Computed values

formula, space group, system, method, remark, result
"polar orthorhombic (Pca21) Hf0.5Zr0.5O2 with Al on 6.25% of the cation sites, Ge on 3.12% of the cation sites and compensating vacancies on 1.56% of the O sites", -, "stress-free, one quasi-random Zr15Hf14Al2GeO63 cell, uniform polarization reversal through the tetragonal structure", HSE06 on r2SCAN+rVV10 geometries, not checked against measurements; the tetragonal structure is distorted, ferroelectric switching energy barrier 50.5 meV per formula unit
wurtzite GaN, P63mc, "P on N's site next to a vacancy of N, in the lowest form on its migration path", DFT-r2SCAN, a rival form or path lies close; a doubtful electronic state; not checked against measurements, "lowest diagonal component of the elastic dipole tensor in its principal axes, for charge state +1 and a Fermi level at the valence band edge (positive if it swells the crystal) 12.4 eV; intermediate principal component of the defect elastic dipole in charge state +1, Fermi energy at the valence-band maximum, positive for a defect that expands the host 17.2 eV; P_max(q = +1, EF = E_VBM), largest eigenvalue of the elastic dipole tensor (positive = expansion) 18.4 eV"